Computed values

Within r2SCAN+rVV10, AgAlO2 in P63/mmc is found to have a calculated max. energy gap near E_F of 1.908 eV and a calculated ε(lowest unoccupied) − ε(highest occupied) of 1.908 eV. In the lab, AgAlO2 (β, cristobalite type) shows a band gap of 2.83 eV.
Within DFT-HSE06, a (010)-oriented surface of CoSn4 in Ccce (t_film = 11.5 Å) (remark: doubtful: it includes the strain energy of another functional's geometry) is found to have a surface energy γ of 0.61 J m⁻².
Within DFT-r2SCAN, a (11-20)-oriented surface of GaAlAsSb in R3m (t_film = 10.4 Å) is found to have a CBM depth below vacuum of 4.18 eV.
Within DFT-PBEsol, a neutral Cs interstitial in CsK2CoO2 in I4/mmm (30-atom cell, from the pure elements) is found to have a ΔE_f of 2.95 eV.
The (110) surface of CoNiSi in Pnma (4.4 Å film) was studied in vdW-DF-cx (remark: doubtful: it includes the strain energy of another functional's geometry), where its surface energy γ equals 2.76 J m⁻².
Within GFN1-xTB (tight binding), a neutral Si-on-Ge antisite (site 1 of 3) in SnSi7C2Ge6 in Imm2 (32-atom cell) (remark: doubtful: this method may have relaxed the cell to another structure than the given one) is found to have a DOS near E_F (about ±0.4 eV) of 0.309 states/eV per atom.
A neutral cadmium vacancy defect (next to 4 Te) in Cd6STe5 in C222 (24 atoms/cell) was studied in DFT-HSE06 (remark: doubtful: the moment doesn't fit the electron count, so bands are partly filled on this k-mesh), where its calculated max. energy gap near E_F equals 1.175 eV, its calculated ε(lowest unoccupied) − ε(highest occupied) equals 0.000 eV, its total magnetic moment per cell equals 1.248 μB and its largest local spin magnetic moment μ_spin equals 0.249 μB.
Neutral lutetium on the sodium site (site 1 of 2) in Na3LuCl6 in R-3 (pure-element reservoirs, 30-atom supercell) was studied in DFT-HSE06 (remark: doubtful: it includes the strain energy of another functional's geometry), where its ΔE_f equals 3.99 eV.